First-principles data

RPBE run on isolated Al adatom at a close-packed step edge of Ir(100) (remark: the same calculation in r2SCAN+rVV10 missed its lab check on barriers) finished: diffusion barrier for hops on the terrace above the step = 1.035 eV, Ea for hopping along the step foot = 0.731 eV, descent saddle-point energy for the hop mechanism, relative to the upper-edge adsorption site = 1.258 eV, Ehrlich–Schwoebel barrier for hopping (step-descent saddle energy minus terrace saddle energy) = 0.280 eV, activation energy for step descent via the exchange mechanism, starting at the upper edge = 1.467 eV, Schwoebel barrier for exchange at the step edge (descent saddle less terrace saddle) = 0.489 eV
LAK + Landauer transport run on Ni at the Σ17 symmetric tilt GB in fcc Cu with boundary plane (410) and tilt axis [001], on Cu sites, solute coverage 1.26 atoms/nm² (remark: the same calculation in r2SCAN missed its lab check on pure metals' clean boundaries; the solute hardly binds there; the solute's site lies off the boundary plane; may not be converged) finished: ΔγGB (specific resistance change from the clean GB) = 0.019 fΩ m², Sharvin-corrected specific resistance = 0.152 fΩ m², mean reflection coefficient for electrons = 14.7 %, ballistic Landauer conductance per unit area = 0.9653 ×10¹⁵ S/m²
r2SCAN ΔSCF on r2SCAN+rVV10 geometries run on hydroxylated α-Al₂O₃(0001) slab carrying 15.3 bridging OH groups per square nanometer of surface, surface O atom (bonded to H and Al, and to Nb of the adsorbate; donating an H bond to O; 0.8 Å above the adsorbate-free surface's top heavy atom) beside intact adsorbed NbCl5, adsorbed at an areal density of 0.73/nm² (remark: its lab check passed, but had no case like this; a bond of the surface opens) finished: O 1s BE (vs. E_vac of the adsorbate-free surface, one-point calibration to experiment) = 535.75 eV, O 1s binding energy shift relative to the substrate peak = 1.51 eV, ΔBE_initial(O 1s) vs. substrate peak = 2.00 eV, core-hole screening contribution to the O 1s BE shift relative to the substrate signal = -0.49 eV
RPBE//rev-vdW-DF2 run on atomic P adsorbed on Al/Ru-terminated RuAl(110) (remark: the same calculation in rev-vdW-DF2 missed its lab check) finished: ΔEf [PH₃(g)/H₂(g) reference] = -1.62 eV